Simulation summary

hexagonal AlCuMg2 (P63/mmc)
functional: r2SCAN
calculated electronic band gap: 0.0 eV

monoclinic Co2CdBr6 (C2/m)
functional: HSE06
calculated electronic band gap: 3.7 eV

orthorhombic Sn3Pt2NiCeLa2 (Amm2)
functional: r2SCAN
calculated electronic band gap: 0.0 eV

rhombohedral NiMgY2O6 (R-3)
functional: r2SCAN+U
enthalpy of formation: -2.8 eV atom⁻¹

TlYGeSe3 (P21/m)
functional: r2SCAN+rVV10
enthalpy of formation: -1.1 eV atom⁻¹

tetragonal Ga4Cu3Sr2Ge (P-4m2)
functional: r2SCAN
average net Bader charge per Sr atom: 1.36 e
average net Bader charge per Cu atom: -0.49 e
average net Bader charge per Ga atom: -0.18 e
average net Bader charge per Ge atom: -0.55 e

tetragonal AgCaTeF (P4/nmm)
functional: r2SCAN
enthalpy of formation: -2.1 eV atom⁻¹

hexagonal TiCs6S4 (P63mc)
functional: HSE06
calculated direct gap Eg^dir: 0.74 eV

tetragonal GaRu5Zr4 (P4/mmm)
functional: r2SCAN
atomic volume: 17 Å³/atom

Au2PdGa (Fmmm)
functional: r2SCAN
real permittivity ε′ at 633 nm: -11
absorptive part ε2 of the complex permittivity for 633 nm light: 18

hexagonal Al3RhY2 (P63/mmc)
functional: r2SCAN
position of the reflectivity dip: 460 nm
reflectivity at the dip wavelength: 43 %

tetragonal IrLaAsO (P4/nmm)
functional: r2SCAN
electronic DOS at the Fermi energy: 0.28 per eV per atom